DFT results

Ti2CoCu (space group Fm-3m), Cd substituting for Cu, 1 in 8 / r²SCAN / unit-cell edge length a 6.042 angstrom / mean dopant-site bond length (CN = 8) 2.720 angstrom / atomic volume change ΔΩ/Ω0 2.000 %
La2GaAl5 (space group Amm2), Cd substituting for Ga, 1 in 4 / r²SCAN / unit-cell edge length a 4.564 angstrom / b lattice parameter 6.737 angstrom / cell length c 11.70 angstrom / mean dopant-site bond length (CN = 6) 2.864 angstrom / atomic volume change ΔΩ/Ω0 0.986 %